DFT results

When IrF(ads) → Ir(ads) + F(ads) on O-covered Ir(211) (11.0 O atoms/nm²) (supercell area of 1.09 nm²) is calculated with optB88-vdW//rev-vdW-DF2 (remark: the same calculation in rev-vdW-DF2 missed its lab check on clean surfaces' barriers; the barrier may be too high, as the path starts above the reactants' lowest state; the layer rearranges into a higher form than its reference, and a lower one may exist; the search may have missed a lower arrangement of the layer), the transition-state energy relative to that on the clean surface, both referenced to the gas phase is 1.47 eV.